We ran DFT (PBE) on hexagonal InAu2Sb in P-6m2 and found that its ρλ figure of merit for basal-plane transport is 11.85 10⁻¹⁶ Ω m² and its ρ_0λ along c is 15.30 10⁻¹⁶ Ω m².